Simulation summary

SnWO5 (space group I4mm) by DFT (PBEsol) → CBM effective mass 1.00 mₑ
BaPbZr2O6 (space group P4/mmm), under uniaxial strain of +3% in the [110] direction by DFT (PBE) → CBM effective mass 0.47 mₑ
CaZn3O4 (space group Amm2) by rSCAN → CBM effective mass 0.26 mₑ
Zr3GeO8 (space group C2/m), in the Sn3GeO8 lattice by vdW-DF2 → CBM effective mass 0.57 mₑ
Rb3Ca2Cl7 (space group I4/mmm), +1% biaxial strain in the (110) plane by DFT (PBEsol) → CBM effective mass 0.43 mₑ
InGaAlP3 (space group Imm2), +2% biaxial strain in the (001) plane by r2SCAN meta-GGA → CBM effective mass 0.23 mₑ
KAgBrI (space group R3m), 1.5 GPa by DFT (PBE) → CBM effective mass 0.28 mₑ
cubic double perovskite Sr2MgWO6, 2 GPa by r2SCAN meta-GGA (remark: doubtful) → CBM effective mass 1.15 mₑ
W2S3Se (space group P3m1), +3% uniaxial strain along [11-20] by DFT (PBE) → CBM effective mass 0.42 mₑ
Cs2S3 (space group Cmc21), shear strain of +3.6% between the [010] and [001] directions by r2SCAN meta-GGA → CBM effective mass 0.68 mₑ
WMoSe2Te2 (space group P3m1) by optB88-vdW → CBM effective mass 0.48 mₑ
SrPbTi2O6 (space group Fm-3m) by PW91 → CBM effective mass 0.62 mₑ